{"compound": "amorphous HfO2 with 6.7 OH/nm²", "system": "reaction [C6H5O3P]H* + Hf(NMe2)4 → [C6H5O3P]Hf(NMe2)3* + HNMe2 (Hf(NMe2)4 = tetrakis(dimethylamido)hafnium) at a full inhibitor layer of phenylphosphonic acid (bound by PhPO3H2 + OH* → PC6H5O3* + H* + H2O; 3.3 per nm²), less one molecule per cell,, simulation cell cross-section 1.19 nm²", "method": "optB88-vdW//r2SCAN+rVV10", "remark": "not checked against measurements; one patch of a glass that a learned potential made; the reference layer relaxed to a lower form", "reaction energy from the separated reactants to the adsorbed products [eV]": -2.21, "net reaction energy with reactants and products at infinite separation [eV]": -2.04}
{"compound": "clean (0001) surface of ruthenium", "system": "reaction RuO4 → RuO3* + O* at a full inhibitor layer of octylphosphonic acid (bound by OctPO3H2 → PC8H18O3* + ½ H2; 5.7 per nm²), less one molecule per cell,, simulation cell cross-section 1.57 nm²", "method": "r2SCAN+rVV10", "remark": "not checked against measurements; other bonds change too; the reference layer relaxed to a lower form", "reaction energy from the separated reactants to the adsorbed products [eV]": -3.34}
{"compound": "clean (0001) surface of cobalt", "system": "H2O adsorbed on a full inhibitor layer of acetylacetone (enol) (bound by Hacac → C5H7O2* + ½ H2; 2.7 per nm²), simulation cell cross-section 1.47 nm²", "method": "r2SCAN+rVV10", "minimum H(molecule)–O(surface) distance [angstrom]": 2.04, "Bader net charge of the adsorbate [e]": -0.01}
{"compound": "bare Co(0001) versus amorphous SiO2 with 4.1 OH per nm²", "system": "initial uptake of tetraisopropoxohafnium with no inhibitor, precursor at 10 Pa", "method": "transition-state theory on optB88-vdW//r2SCAN+rVV10 (no better than guessing on published processes)", "remark": "r2SCAN+rVV10 missed its lab check on sticking probabilities; first steps on ideal surfaces, not a film's selectivity; one patch of a glass that a learned potential made; the slab has a lower form; this approach missed its lab check on selectivity; uptake on Co(0001) may be too high", "log10 of the Co(0001)/SiO2 uptake rate ratio at 150 °C": 0.0, "log10 of the Co(0001)/SiO2 uptake rate ratio at 250 °C": 0.0, "log10 of the Co(0001)/SiO2 uptake rate ratio at 350 °C": 0.0}